Calculated properties

DFT-PBEsol gives LiTi$_{2}$Fe$_{2}$Rh$_{4}$Ga$_{3}$ [#164] a magnetic moment per atom of 0.00 Bohr magnetons per atom. DFT-r2SCAN predicts that TiIr2O6 [Pnnm] has a ρ of 9.18 g/cc, a decomposition energy ΔE$_{d}$ (compound minus competing phases) of 45 meV atom⁻¹, an atomisation energy per atom of 5.69 eV per atom and an electronic density of states at the Fermi level N(E$_{F}$) of 0.30 per eV per atom.